r2SCAN, with independent particles run on Fe2SiS4 (P-42m), gap: own, wavelength: 249, period: 100, width: 30, height: 150 finished: n (film, λ = 249 nm) = 2.48, film extinction coefficient at 249 nm = 0.75